Calculations on the 180° domain wall on (10-10) in wurtzite AlN (the zigzag inversion boundary IDB*, at -2% biaxial strain across the polar axis) with r²SCAN+rVV10 (remark: not checked against measurements; small changes of the gap are unreliable) yield a calculated band gap (of a single domain, on the supercell's k-mesh) of 5.26 eV, a calculated band gap (with the walls, on the supercell's k-mesh) of 5.18 eV, a ΔEv (relative to single domain) of 0.05 eV and a CBO relative to a single domain of -0.03 eV.

With HSE06 on r²SCAN+rVV10 geometries, we obtain for Yb-doped wurtzite GaN with Yb on 33.3% of cation sites (zero pressure, single Ga32Yb16N48 SQS realization, lowest switching path found with all atoms free to move independently, 48 f.u.) (remark: 4f levels left out) a calculated band gap (at the transition state) of 2.80 eV.

With HSE06 on r²SCAN+rVV10 geometries, we obtain for rock salt AlN with Yb on 4.17% of the cation sites (stress-free, one quasi-random Al46Yb2N48 cell) (remark: this method missed its lab check; 4f levels left out) a calculated band gap (counting any defect levels) of 5.37 eV.

Calculations on AlN (wurtzite), Zn content 12.5% and Ti content 12.5% of cation sites (zero pressure, single Al36Zn6Ti6N48 SQS realization, lowest switching path found with all atoms free to move independently, 48 f.u.) with HSE06 on r²SCAN+rVV10 geometries yield a calculated band gap (at the transition state) of 2.45 eV.